First-principles data

- TaIrCu4 intermetallic (space group F-43m, no. 216): WC mean density of states in a window of roughly ±0.2 eV centred on E_F 0.248 states/eV per atom
- WCo4NiSi9 (tungsten cobalt nickel silicide) (space group R3m, no. 160), uniaxial strain ε = -1.2% along [1-100]: GGA-PBEsol mean density of states in a window of roughly ±0.4 eV centred on E_F 0.335 states/eV per atom, E(ε) − E(0) 1.438 meV per atom, uniaxial stress σ (positive in tension) -2.815 GPa
- NbW4Mo5 intermetallic (space group P4/mmm, no. 123): PET-OMat-S (machine-learned potential) formation energy per atom -0.04 eV per atom
- BaCuBiS3 (space group P21/m): r²SCAN average nearest-neighbor distance at the 6-coordinate Cu site 2.504 Å